Computed values

1. InBi (indium bismuthide) in P4/nmm, n-type conduction: r2SCAN + SOC (remark: The undoped crystal's own electrons and holes change the coefficient by 10 μV/K or more up to 10²⁰ per cm³ at 300 K, up to 10²¹ at 600 K and up to 10²¹ at 900 K, and the second set's often at heavier doping and lower temperature too. Those values, of which some even have their sign reversed, hang on the overlap, and on giving electrons and holes the same relaxation time. r2SCAN can close a real gap. HSE06 gives these bands no gap) peak τ-scaled power factor σS²/τ at 300 K 9.8 ×10¹⁰ W/(m K² s), peak τ-scaled power factor σS²/τ at 600 K 29 ×10¹⁰ W/(m K² s), peak τ-scaled power factor σS²/τ at 900 K 36 ×10¹⁰ W/(m K² s)
2. β-hafnium molybdate, at 600 K: r2SCAN median MFP of heat-carrying phonons 2.5 nm, median heat-carrier speed 2.5 km s⁻¹, median lifetime of heat-carrying phonons 1.1 ps